First-principles data

BaFe2S3 [Pm] / r²SCAN and PBEsol+U / electronic contribution to the dielectric constant: 8.65 / refractive index (RI): 2.94 / optical anisotropy Δn: 0.941 / reflectance R (hν < Eg): 0.242 / electronic polarizability αe: 23.1 Å³ per formula unit
pyrite iron disulfide, single point on the r2SCAN geometry / r²SCAN with independent particles and G0W0's gap / electronic contribution to the dielectric constant: 14.9; vs expt.: electronic permittivity 21.32 (infrared reflectivity oscillator fit)